DFT results

We ran r2SCAN on r2SCAN+rVV10 geometries on reacted iPrOH (split into C3H7O (on Si) and H (on N)) on bare (0001)-oriented β-Si3N4 surface (surface coverage 0.67 nm⁻²) (remark: the surface is metastable, as it has a lower form; other products may be lower) and found that its vacuum level (VL) shift due to the adsorbate, referenced to the adsorbate-free surface is -0.35 eV.